First-principles data

| Compound | Symmetry | Method | E(VB) − E(VB−1) [eV] |
|---|---|---|---|
| RbBiCr4O14 | P2_1/c | r2SCAN meta-GGA | 0.00 |